DFT results

- α-cristobalite SiO2(101) with 4.9 single silanols per nm², reaction O-SbI2* + H2O → O-SbI(OH)* + HI (co-reactant's ligand exchange; following O-H* + SbI3 → O-SbI2* + HI; the grafted Sb is bonded to one O of the surface), 1.63 nm² cell: r2SCAN+rVV10 ν_i(TS), lower bound 137 cm⁻¹